First-principles data

compound & symmetry & functional & density [g/cm³] & average nearest-neighbour interatomic distance [Å] & lattice parameter along the a axis [Å] & average P-site bond length (6 nearest neighbors) [Å] \\
\hline
Ba2ErPO6 & Fm-3m & DFT (PBEsol) & 7.477 & 2.014 & 7.965 & 1.750 \\